optB88-vdW//r2SCAN+rVV10 predicts that the reaction Hf(NMe2)4 → Hf(NMe2)3* + NMe2* (Hf(NMe2)4 = tetrakis(dimethylamido)hafnium) at a full inhibitor layer of 3-hexyne (bound by hexyne → C6H9* + ½ H2; 3.4 per nm²), less one molecule per cell, on clean (110) facet of W (surface cell area 1.48 nm²) (remark: not checked against measurements) has an apparent barrier (transition state vs. separated reactants) of 0.42 eV, a reaction barrier from the adsorbed state of 1.48 eV, an ETS(inhibited) − ETS(uninhibited), each at its best site of 3.38 eV and a final-state energy with products adsorbed, relative to reactants at infinite separation of -0.20 eV.

r2SCAN+rVV10 predicts that the reaction O-H* + RuO4 → O-RuO3(OH)* at a full inhibitor layer of butyltrihydroxysilane (bound by Si(nBu)(OH)3 + H* → SiC4H11O2* + H2O; 2.8 per nm²) on amorphous SiO₂ surface with an OH density of 4.1 nm⁻² (surface cell area 1.45 nm²) (remark: not checked against measurements; one patch of a glass that a learned potential made; the slab has a lower form) has an apparent barrier (transition state vs. separated reactants) of 0.98 eV, a reaction barrier from the adsorbed state of 1.45 eV, an ETS(inhibited) − ETS(uninhibited), each at its best site of 0.34 eV and a final-state energy with products adsorbed, relative to reactants at infinite separation of 0.77 eV.

r2SCAN+rVV10 predicts that the reaction [C2H5O]* + Ru(tmm)(CO)3 → [C2H5O]Ru(tmm)(CO)2* + CO (Ru(tmm)(CO)3 = tricarbonyl(trimethylenemethane)ruthenium) at a full inhibitor layer of ethanol (bound by EtOH + OH* → C2H5O* + H2O; 4.7 per nm²), less one molecule per cell, on amorphous Ta₂O₅ surface with an OH density of 4.7 nm⁻² (surface cell area 1.27 nm²) (remark: not checked against measurements; an unconfirmed saddle; one patch of a glass that a learned potential made; the slab has a lower form) has an apparent barrier (transition state vs. separated reactants) of 1.22 eV and a reaction barrier from the adsorbed state of 1.88 eV.

rev-vdW-DF2//r2SCAN+rVV10 predicts that the reaction C5H7O2* + H2 → Hacac + H* at a full inhibitor layer of acetylacetone (enol) (bound by Hacac → C5H7O2* + ½ H2; 2.5 per nm²) on clean (0001) facet of Ru (surface cell area 1.57 nm²) (remark: r2SCAN+rVV10 missed its lab check on layers' densities and losses) has an apparent barrier (transition state vs. separated reactants) of 0.00 eV, a largest on-path barrier, referenced to a local minimum along the path of 0.55 eV, a final-state energy with products adsorbed, relative to reactants at infinite separation of -0.06 eV, a ΔE, separated reactants → separated products of 1.42 eV, an overall energy change from isolated reactants to isolated products (with annealing of the surface) of 1.10 eV and a gaseous product desorption energy of 1.48 eV.

HSE06-D3(BJ)//r2SCAN+rVV10 predicts that the reaction [C2H3O2]* + WF6 → F* + [C2H3O2]WF5 at a full inhibitor layer of acetic acid (bound by AcOH + NH2* → C2H3O2* + NH3; 4.3 per nm²), less one molecule per cell, on amorphous Si₃N₄ surface with 4.3 NH₂ nm⁻² and 4.3 NH nm⁻² (surface cell area 1.16 nm²) (remark: not checked against measurements; a higher saddle may lie on the way; an unconfirmed saddle; its edge-sharing tetrahedra may be unusually reactive; one patch of a glass that a learned potential made; the slab has a lower form) has an apparent barrier (transition state vs. separated reactants) of 1.02 eV and a reaction barrier from the adsorbed state of 1.72 eV.

ωB97M-V//r2SCAN+rVV10 gives the reaction O-H* + MoO2Cl2 → O-MoO2Cl* + HCl at a full inhibitor layer of hexamethyldisilazane (bound by SiMe3(NHSiMe3) + H* → SiC3H9* + SiC3H11N; 2.7 per nm²), less one molecule per cell, on amorphous Al2O3 with 7.2 OH per nm² (1.11 nm² cell) (remark: not checked against measurements; one patch of a glass that a learned potential made; the slab has a lower form) an apparent barrier (transition state vs. separated reactants) of 0.04 eV, a reaction barrier from the adsorbed state of 1.30 eV, a final-state energy with products adsorbed, relative to reactants at infinite separation of -0.67 eV and a ΔE, separated reactants → separated products of -0.31 eV.

r2SCAN+rVV10 predicts that the reaction [C4H9O3P]H* + HfCp(NMe2)3 → [C4H9O3P]Hf(C5H5)(NMe2)2* + HNMe2 (HfCp(NMe2)3 = (cyclopentadienyl)tris(dimethylamido)hafnium) at a full inhibitor layer of butylphosphonic acid (bound by BuPO3H2 + OH* → PC4H10O3* + H2O; 3.3 per nm²), less one molecule per cell, on amorphous HfO2 with 6.7 OH per nm² (1.19 nm² cell) (remark: not checked against measurements; from a constrained structure, not a true saddle; one patch of a glass that a learned potential made) has an apparent barrier (transition state vs. separated reactants) of -0.75 eV and a reaction barrier from the adsorbed state of 0.47 eV.

optB88-vdW//r2SCAN+rVV10 gives the reaction Mo(NtBu)2(NMe2)2 → Mo(NtBu)(NMe2)2* + NtBu* (Mo(NtBu)2(NMe2)2 = bis(tert-butylimido)bis(dimethylamido)molybdenum) at a full inhibitor layer of 3-hexyne (bound by hexyne → C6H9* + ½ H2; 3.3 per nm²) on bare Mo(110) (1.54 nm² cell) (remark: not checked against measurements; from a constrained structure, not a true saddle; its electronic state is in doubt) an apparent barrier (transition state vs. separated reactants) of 5.31 eV, a reaction barrier from the adsorbed state of 6.30 eV and an ETS(inhibited) − ETS(uninhibited), each at its best site of 9.53 eV.

optB88-vdW//r2SCAN+rVV10 predicts that the reaction Hf(OtBu)4 → Hf(OtBu)3* + OtBu* (Hf(OtBu)4 = tetrakis(tert-butoxo)hafnium) at a full inhibitor layer of butanethiol (bound by BuSH → C4H9S* + ½ H2; 6.1 per nm²) on clean (111) facet of Cu (surface cell area 1.48 nm²) (remark: not checked against measurements; a higher saddle may lie on the way; a surface atom is drawn up, over an unknown barrier; an inhibitor lifts off the surface, over an unknown barrier; an unconfirmed saddle; includes a rearrangement of the surface; the inhibitors move aside, over an unknown barrier) has an apparent barrier (transition state vs. separated reactants) of 1.25 eV, a reaction barrier from the adsorbed state of 2.15 eV and an ETS(inhibited) − ETS(uninhibited), each at its best site of 2.00 eV.